With DFT-LDA, we obtain for In substituting for Si in willemite-II Si3N4 (space group I-43d) (1 in 12) a M_tot per cell of 0.936 Bohr magnetons and a maximum spin magnetic moment on a single atom of 0.117 Bohr magnetons.

With DFT-LDA, we obtain for the (110) surface of Sn3Si (space group I-42d) (5.6 Å film) a DOS near EF (about ±0.2 eV) of 0.498 states/eV per atom.

Calculations on a (100)-oriented surface of tetragonal Heusler FeRh2Sb (film thickness 6.1 Å) with GGA-PBE yield a net magnetization of 0.9 μB/atom.

With GGA-PBEsol, we obtain for a neutral N monovacancy (next to 3 Nb and 3 Ta) in trigonal ordered Ta0.5Nb0.5N (space group P-3m1) (32 atoms/cell) a DOS near EF (about ±0.4 eV) of 0.310 states/eV per atom.

With r²SCAN, we obtain for trigonal SnSi5C6 (space group P3m1) a calculated widest gap in the density of states around EF of 1.045 eV and a calculated E_gap (HOMO-LUMO) of 1.045 eV.

With PBE+D3(BJ), we obtain for a sheet of TiSn2Se6 (space group R-3) (2 layers) a mean nearest-neighbour (NN) spacing of 2.604 Å, a thickness between the outermost atoms of 9.126 Å and an average spacing between adjacent layers of 5.988 Å.

Calculations on the (100) surface of matlockite-type SrFBr (space group P4/nmm) (4.2 Å film) with GGA-PBE yield an ionization energy of 7.3 eV.

Calculations on θ-Al2Cu (space group I4/mcm) with DFT-LDA yield a DOS near EF (about ±0.4 eV) of 0.336 states/eV per atom.